Simulation summary

formula & symmetry & case & method & result \\
\hline
orthorhombic HfTi$_3$Si$_8$ & C222, No. 21 & - & LDA & lattice constant a 8.235 Å; lattice constant b 8.543 Å; lattice constant c 4.798 Å \\
Al3P2As & P1 & - & GGA-PBE & lattice constant a 3.950 Å; lattice constant b 6.844 Å; lattice constant c 10.44 Å \\
LaBiI6 & - & sheet & GGA-PBE & lattice constant a 7.993 Å; height between the outermost atoms 3.631 Å \\
gamma-InSe & - & tin substituting for indium (site 1 of 2), site fraction 1/14 & r²SCAN+D3(BJ) & lattice constant a 4.038 Å; lattice constant c 25.33 Å; mean distance from the doped site to its 4 nearest neighbours 2.779 Å; change in volume per atom 0.831 % \\